{"compound": "1T-titanium disulphide", "space_group": "P-3m1", "system": "Ti-site Fe, 11.1% Fe", "method": "r2SCAN+rVV10", "remark": "doubtful: the moment doesn't fit the electron count, so bands are partly filled on this k-mesh", "total magnetization of the cell [μ_B]": 4.249, "maximum atom-resolved spin moment [μ_B]": 3.457}
{"compound": "VW4CrN6", "space_group": "P3m1", "system": "Cr-site In, 1 in 4", "method": "HSE06", "total magnetization of the cell [μ_B]": 11.06, "maximum atom-resolved spin moment [μ_B]": 3.027}
{"compound": "Mg4Sn3Ge3O16", "space_group": "P3m1", "system": "neutral Mg vacancy (site 2 of 4), 26-atom cell", "method": "PBEsol+SOC", "total magnetization of the cell [μ_B]": 2, "maximum atom-resolved spin moment [μ_B]": 0.305, "maximum absolute local orbital moment [μ_B]": 0.001}
{"compound": "Sc5InGaN7", "space_group": "R3m", "system": "Sc-site Ti (site 3 of 5), 20% Ti", "method": "PBEsol", "remark": "doubtful", "total magnetization of the cell [μ_B]": 0.156, "maximum atom-resolved spin moment [μ_B]": 0.085}
{"compound": "stannite CZGeS", "system": "Cu-site Fe, 1 in 10", "method": "r²SCAN", "total magnetization of the cell [μ_B]": 3, "maximum atom-resolved spin moment [μ_B]": 2.753}
{"compound": "CsBeBr3", "space_group": "Cmc21", "system": "Br-site S (next to 2 Be), 1 in 18", "method": "r²SCAN", "total magnetization of the cell [μ_B]": 1, "maximum atom-resolved spin moment [μ_B]": 0.491}
{"compound": "Fr2AgAuCl6", "space_group": "I4/mmm", "system": "neutral Ag interstitial, 30-atom cell", "method": "r2SCAN+rVV10", "total magnetization of the cell [μ_B]": 1, "maximum atom-resolved spin moment [μ_B]": 0.295}
{"compound": "AsP5", "system": "neutral vacancy on the P sublattice (site 4 of 5) in a sheet, 30-atom cell", "method": "PBEsol", "total magnetization of the cell [μ_B]": 1, "maximum atom-resolved spin moment [μ_B]": 0.212}
{"compound": "K2H2FeOF5", "space_group": "C2/c", "system": "neutral vacancy on the F sublattice (site 3 of 3), 44-atom cell", "method": "r²SCAN", "total magnetization of the cell [μ_B]": 19, "maximum atom-resolved spin moment [μ_B]": 4.068}
{"compound": "TiBiSe2", "space_group": "P-6m2", "system": "neutral vacancy on the Bi sublattice, 36-atom cell", "method": "HSE06", "remark": "doubtful", "total magnetization of the cell [μ_B]": 8.665}
{"compound": "L12 Pd3Sn", "space_group": "Pm-3m", "system": "Pd-site Mn, 1 in 24", "method": "r2SCAN+rVV10", "remark": "doubtful: the moment doesn't fit the electron count, so bands are partly filled on this k-mesh", "total magnetization of the cell [μ_B]": 4.111, "maximum atom-resolved spin moment [μ_B]": 4.218}
{"compound": "ordered GaSe0.5S0.5", "space_group": "R3m", "system": "neutral Se-on-Ga antisite (next to 1 Ga and 3 Se), 28-atom cell", "method": "r2SCAN+D3(BJ)", "total magnetization of the cell [μ_B]": 3, "maximum atom-resolved spin moment [μ_B]": 0.594}
{"compound": "Ti2Cr2GaS8", "space_group": "Imm2", "system": "neutral vacancy on the Ti sublattice, 26-atom cell", "method": "HSEsol", "total magnetization of the cell [μ_B]": 10, "maximum atom-resolved spin moment [μ_B]": 2.921}
{"compound": "In4GaAl2As7", "space_group": "P1", "system": "neutral Al-on-As antisite (site 7 of 7), 28-atom cell", "method": "LDA", "remark": "doubtful", "total magnetization of the cell [μ_B]": 0.206, "maximum atom-resolved spin moment [μ_B]": 0.015}
{"compound": "Ba2V3O9", "space_group": "P21", "system": "Bi substituting for V (site 3 of 3), 1 in 6", "method": "r2SCAN+rVV10", "total magnetization of the cell [μ_B]": 0.000, "maximum atom-resolved spin moment [μ_B]": 0.000}
{"compound": "HfSnO4", "space_group": "I-4m2", "system": "neutral vacancy on the Sn sublattice, 30-atom cell", "method": "PBEsol", "total magnetization of the cell [μ_B]": 4, "maximum atom-resolved spin moment [μ_B]": 0.547}
{"compound": "LiZrRhSn", "space_group": "F-43m", "system": "Rh-site Ni, 1 in 8", "method": "PBEsol", "remark": "doubtful: the moment doesn't fit the electron count, so bands are partly filled on this k-mesh", "total magnetization of the cell [μ_B]": 0.716, "maximum atom-resolved spin moment [μ_B]": 0.093}
{"compound": "CaV2O5", "space_group": "Pmmn", "system": "In substituting for V, 1 in 8", "method": "r2SCAN+rVV10", "remark": "not the ground state", "total magnetization of the cell [μ_B]": 6, "maximum atom-resolved spin moment [μ_B]": 0.775}
{"compound": "CBiO3", "system": "neutral vacancy on the C sublattice in a sheet, 40-atom cell", "method": "PBEsol", "total magnetization of the cell [μ_B]": 4, "maximum atom-resolved spin moment [μ_B]": 0.763}
{"compound": "orthorhombic gadolinium orthoaluminate", "system": "Al-site Cd, 12.5% Cd", "method": "r²SCAN", "total magnetization of the cell [μ_B]": 55, "maximum atom-resolved spin moment [μ_B]": 6.755}
{"compound": "LiVN2", "space_group": "I-42d", "system": "neutral vacancy on the Li sublattice, 40-atom cell", "method": "PBEsol", "remark": "doubtful", "total magnetization of the cell [μ_B]": 0.374, "maximum atom-resolved spin moment [μ_B]": 0.027}
{"compound": "vanadium dibromide", "space_group": "P-3m1", "system": "neutral Br self-interstitial, 27-atom cell", "method": "r2SCAN+rVV10", "remark": "not the ground state", "total magnetization of the cell [μ_B]": 26, "maximum atom-resolved spin moment [μ_B]": 2.711}
{"compound": "lanthanum(III) fluoride", "space_group": "P63/m", "system": "La-site Zr, 1 in 12", "method": "PBEsol", "total magnetization of the cell [μ_B]": 1, "maximum atom-resolved spin moment [μ_B]": 0.216}
{"compound": "TlHgAsS3", "space_group": "Cmce", "system": "Hg-site Au, 1 in 4", "method": "TM", "remark": "doubtful", "total magnetization of the cell [μ_B]": 0.110, "maximum atom-resolved spin moment [μ_B]": 0.031}
{"compound": "ZrGe2N4", "space_group": "Cc", "system": "Zr-site In, 25% In", "method": "PBEsol", "total magnetization of the cell [μ_B]": 1, "maximum atom-resolved spin moment [μ_B]": 0.355}
{"compound": "Hg5SSeTe3", "space_group": "Cm", "system": "Te-site Cl (site 3 of 3), 1 in 9", "method": "HSE06", "remark": "doubtful", "total magnetization of the cell [μ_B]": 0.000, "maximum atom-resolved spin moment [μ_B]": 0.000}
{"compound": "Sr2AlSbO6", "space_group": "Fm-3m", "system": "neutral vacancy on the Sb sublattice, 40-atom cell", "method": "LAK", "remark": "doubtful", "total magnetization of the cell [μ_B]": 5}
{"compound": "triclinic cupric tungstate", "space_group": "P-1", "system": "Cu-site Fe, 1 in 4", "method": "r²SCAN", "remark": "not the ground state; doubtful", "total magnetization of the cell [μ_B]": 7}
{"compound": "RbAuS2O8", "space_group": "P-1", "system": "neutral Cu interstitial defect, 36-atom cell", "method": "EV93", "total magnetization of the cell [μ_B]": 0.993, "maximum atom-resolved spin moment [μ_B]": 0.542}
{"compound": "Al2Ti2GeO9", "space_group": "C2/m", "system": "neutral Li interstitial, 56-atom cell", "method": "PBEsol", "remark": "doubtful: the cell isn't fully relaxed", "total magnetization of the cell [μ_B]": 1, "maximum atom-resolved spin moment [μ_B]": 0.212}
{"compound": "Cu2InGaO4", "space_group": "Imm2", "system": "O-site P (site 4 of 4), 1 in 16", "method": "PBEsol", "remark": "doubtful: the run may have ended in a false, metastable or unconverged electronic or spin state", "total magnetization of the cell [μ_B]": 0.100, "maximum atom-resolved spin moment [μ_B]": 0.019}
{"compound": "Ga5AlAs4Sb2", "space_group": "Pmm2", "system": "neutral vacancy on the As sublattice (site 2 of 4), 24-atom cell", "method": "vdW-DF-C09", "remark": "doubtful", "total magnetization of the cell [μ_B]": 0.329, "maximum atom-resolved spin moment [μ_B]": 0.059}